ZrCoNi2 [P4/mmm]
functional: DFT (r2SCAN)
unscreened plasma energy of free electrons: 3.64 eV
least unscreened plasma energy over polarisations: 3.50 eV
lowest plasmon: 15.14 eV
sunlight absorbed by an opaque piece: 41 %
daylight through a 10 nm film: 8 %
width of hyperbolic range: 0.00 eV

rhombohedral NaPaP2 [R-3m, #166]
functional: r2SCAN shifted to the HSE06 gap
calculated onset above band gap: 0.11 eV
onset of direct absorption at 10 per μm: 2.09 eV
direct absorption at 589 nm: 11 per μm
efficiency of an ideal solar cell 0.5 μm thick by direct absorption: 20.4 %

trigonal BaYAu2Ge2 [P-3m1, #164]
functional: DFT (r2SCAN)
plasma frequency: 3.21 eV
rms Fermi velocity: 3.94 ×10⁵ m/s
resistivity times mean free path: 21.5 ×10⁻¹⁶ Ω m²
lowest plasma frequency: 3.17 eV
highest plasma frequency: 3.30 eV
resistivity times mean free path along best axis: 18.1 ×10⁻¹⁶ Ω m²

cubic Lu3TlC [Pm-3m, #221]
functional: DFT (r2SCAN)
bulk modulus: 94 GPa